- CaLaCuTe2Se in Cmcm: r²SCAN+rVV10 quadrupole coupling size (La) 13.0 MHz, highest NQR line (La) 2.78 MHz, field gradient Vzz (Cu) -0.73 ×10²¹ V/m², field gradient's asymmetry (Cu) 0.44, quadrupole coupling size (Cu) 3.90 MHz, highest NQR line (Cu) 2.01 MHz
- rhombohedral Pd2Si (palladium silicide) in R-3m, rhombohedral: r2SCAN permittivity at 633 nm (ε1) -2.5, permittivity at 633 nm (ε2) 14